First-principles data

Q: What does r2SCAN give for SrCaGe (#62)?
A: The rigidity modulus is 24.4 GPa, the Young modulus is 59.8 GPa, the Poisson's coefficient ν is 0.22, the crystal density is 3.63 g/cc, the bulk modulus −V(∂P/∂V) is 35.9 GPa and the universal anisotropy index A^U is 0.19.

Q: What does r2SCAN give for MgHg2 (#139)?
A: The rigidity modulus is 11.8 GPa, the Young modulus is 32.8 GPa, the Poisson's coefficient ν is 0.39, the crystal density is 10.8 g/cc, the bulk modulus −V(∂P/∂V) is 48.0 GPa and the universal anisotropy index A^U is 5.6.